{"compound": "La1 Mg6 Si2", "space_group": "P4/mmm, tetragonal", "method": "r2SCAN", "elastic constant (C11) [GPa]": 103, "elastic constant (C12) [GPa]": 37.0, "elastic constant (C13) [GPa]": 27.5, "elastic constant (C33) [GPa]": 98.0, "elastic constant (C44) [GPa]": 35.8, "elastic constant (C66) [GPa]": 50.0}
{"compound": "Ba1 F8 K2 Pu1", "space_group": "I-4m2, tetragonal", "method": "r2SCAN", "electron density of states mass [m_e]": 28, "effective density of conduction states at 300 K [per cm³]": 3.7e+21, "distance to the next conduction band of its spin [eV]": 0.00, "distance to the conduction bottom of the other spin [eV]": 1.10, "hole mass [m_e]": 49, "hole density of states mass [m_e]": 18}
{"compound": "BaTiGe3O9", "space_group": "P-6c2", "method": "r2SCAN", "hole mass (in the ab plane) [m_e]": 10, "hole mass (along c) [m_e]": 1.7}
{"compound": "Cd1 Ge1 La2 O6", "space_group": "R-3, rhombohedral", "method": "r2SCAN", "hole mass (in the ab plane) [m_e]": 3.0, "hole mass (along c) [m_e]": 2.2}
{"compound": "Hf1 S6 Sc2 Y1", "space_group": "R3, rhombohedral", "method": "r2SCAN", "states at the Fermi level [per eV per atom]": 0.49}
{"compound": "Cu1 Pt2 Sr4", "space_group": "R-3m, rhombohedral", "method": "r2SCAN", "interband ε2 (3 eV)": 7.7, "interband ε2 (5 eV)": 3.8}
{"compound": "Ba3 Mn2 O9 Ti1", "space_group": "P63/mmc, hexagonal", "method": "r2SCAN+U", "energy above hull [meV/atom]": 4, "density [g/cm³]": 6.22}
{"compound": "Ru1 Ti1 V2", "space_group": "Immm, orthorhombic", "method": "r2SCAN", "remark": "metallic, and in good metals electrons carry most of the heat", "electronic thermal conductivity by Wiedemann Franz at 300 K [W/(m K)]": 75, "bulk over shear modulus": 2.07, "longitudinal sound speed [km/s]": 6.79, "transverse sound speed [km/s]": 3.68, "mean sound speed [km/s]": 4.11, "Debye temperature [K]": 508, "minimum lattice thermal conductivity [W/(m K)]": 1.4}